N12 run on monoclinic Zn2HgCdMg4Se8 [Pm, #6] (remark: doubtful: it includes the strain energy of another functional's geometry) finished: enthalpy of mixing ΔH_mix from the R3m end members Mg2HgZnSe4 and Mg2CdZnSe4 = 0.037 meV atom⁻¹